DFT results

With r²SCAN, we obtain for an In atom (with a share of the trapped electrons; neighbours O at 2.13, 2.24, 2.27 and 2.44 Å; nearest metal In at 2.94 Å; 1.9 Å from the defect) at an O vacancy holding one H (charge -1; as H on metal; the missing O was bonded to 2 In and 1 Ga; nearest metals In at 1.9 Å, In at 1.9 Å, Ga at 1.9 Å, In at 3.3 Å and Ga at 3.5 Å) in amorphous In-Ga-O with In:Ga = 1:2 (remark: such values missed their lab check, which had only other elements; a learned potential made the glass; metals trap two of the electrons, and in HSE06 such forms are almost never as stable as charge +1) a quadrupole coupling constant C_Q of ¹¹⁵In of -358 MHz and a η (EFG) of 0.29. Calculations on gaseous Mo(NH2)Cl3 with ωB97M-V//ωB97X-D3(BJ) (remark: the singlet is spin-contaminated, so the true gap may be twice this) yield an energy of the singlet state with respect to the triplet state of 28.5 kJ mol⁻¹. Calculations on In_B at the P core of the 30° Shockley partial dislocation in BP (space group F-43m, No. 216) (Burgers vector 1/6⟨112⟩, line along ⟨110⟩, glide plane (111), core structure: glide set, with its core atoms paired along the line, one defect per 12.8 Å of line) with r²SCAN yield a shortest interatomic distance from In in the bulk crystal (charge state 0) of 2.32 Å, a Lowdin charge of In, bulk defect in charge state 0 of 0.24 e and a bulk defect relaxation volume (q = 0) of 22.2 Å³. With r²SCAN, we obtain for the recoil ejection of AlF2 from the surface of rearranged form of amorphous Al2O3 with F, then modified (O replaced by 2 F: 0.9 per nm²) (recoil group: whole AlF2, direction: outward normal, Al-O bonds to surface: 2, depth of group's Al below highest atom: 1.32 Å, cell: 1.11 nm², temperature: 0 K) (remark: a learned potential made the glass) a mean Al–O anchoring bond length, pre-kick of 1.81 Å, a mean Al-F bond length within the group before the kick of 1.65 Å, a Q_Bader(group) before recoil of 0.79 e, a q_Bader of the kicked Al (before the kick) of 2.49 e and a mean Bader charge on the bonded O neighbors before the kick of -1.65 e. Calculations on the NH3-assisted aqueous reaction Si(NH2)(OH)2-OSiH3 + H2O (Si–O cleavage, Si oxynitride cluster model) (with 3 extra explicit water molecules and 1 M etchant, via an associative route) with r2SCAN-D4/SMD//B3LYP-D4 (remark: this method missed its lab check; probably overstates the barrier, as another protonated group would leave first) yield an overall free-energy barrier ΔG‡ (25 °C, largest climb from the reactants or any earlier minimum, even an off-pathway one) of 52.9 kJ mol⁻¹ and a log10 of the reaction rate per bond in 1/s from the Eyring equation at 25 °C with 1 M etchant of 3.5. With r²SCAN, we obtain for an O atom (bonded to 3 Ga; 3.31 Å from the defect) at an O vacancy holding two H (charge 0; as two H on metals; the missing O was bonded to 2 Ga and 2 Zn; nearest metals Ga at 2.2 Å, Ga at 2.4 Å, Zn at 2.5 Å, Zn at 2.6 Å and Ga at 3.6 Å) in amorphous Ga-Zn-O with Ga:Zn = 2:1 (remark: such values missed their lab check; a learned potential made the glass) a ¹⁷O quadrupole coupling constant (C_Q) of 5.51 MHz and a η (EFG) of 0.15. Calculations on substitutional As on the Ga site near the interface of HfO2 on GaAs(110) (GaAs side of interface 2, 7.1 Å in, lower GaAs (110) face against HfO2, 4 As first neighbours) with HSE (remark: one site in one model) yield a net spin magnetic moment in charge state -2 of 0.00 Bohr magnetons, a length of the shortest bond formed by the As atom, with Ga, charge state -2 of 2.459 Å and an IAO charge of the As atom, charge state -2 of 0.04 e. With PBE0-D3(BJ)/SMD//B3LYP-D4, we obtain for the aqueous oxidation of the Si-Si bond of SiH(SiH3)2-SiH3 (a cluster model of silicon) by H2O2 (1 further explicit water, etchant at 1 mol/L, multistep oxidation) (remark: this method missed its lab check; the change with temperature is unreliable) a log10 of the reaction rate per bond in 1/s from the Eyring equation at 80 °C with 1 M etchant of -9.6. Calculations on the reaction MoF6* → MoF5* + F* on Si-terminated tetragonal MoSi2(112) precovered with 3.2 N(CH3)2 per nm² (1.24 nm² cell) with harmonic transition-state theory on RPBE//rev-vdW-DF2 (remark: any barrier to entering the layer is left out; the saddle is mainly another motion than the bond's breaking; may be too fast, as any rise to the separated fragments isn't counted) yield a decadic logarithm of the reactive sticking coefficient at 300 °C in the absence of blocking by the layer of 0.0. With PBEsol ΔSCF on r2SCAN+rVV10 geometries, we obtain for a C atom (bonded to 3 H and N; C-N 1.42 Å) of intact adsorbed Ta(NMe2)5 on hydroxylated m-ZrO2(-111) slab with 4.5 bridge-bonded OH per nm² of surface (θ = 0.75 nm⁻²) (remark: not checked against measurements; at best metastable, as a reacted form is lower; a bond of the surface opens) a C 1s core-level shift vs. C bonded to 3 H and N in gas-phase Ta(NMe2)5 of -0.93 eV. Calculations on a Hf atom (bonded to 6 O at 2.05 to 2.26 Å; 2.6 Å from the defect's centre; 3.4 Å into the amorphous HfO2 from the interface) at an O vacancy (charge 0; 5.1 Å into the amorphous HfO2 from the interface) in a stack of amorphous HfO2/amorphous Al2O3 heterostructure with HSE06 ΔSCF (remark: atoms' shifts narrowly missed their lab check; one small model of the interface; the frozen core made Hf's shifts 21% too large in test molecules) yield a Hf 4f BE shift (reference: mean peak position inside the amorphous HfO2, defect absent) of -0.42 eV. With r2SCAN ΔSCF on r2SCAN+rVV10 geometries, we obtain for a C atom (in C2H4; bonded to 2 H and C, and to Si of the surface) of reacted C2H4 (turned into C3H7 (with CH3 from the slab, on Si)) on CH3-terminated Si(111) (one CH3 per surface Si atom) (θ = 0.87 nm⁻²) (remark: other products may be lower) a C 1s BE (vs. E_vac of the adsorbate-free surface, one-point calibration to experiment) of 288.01 eV.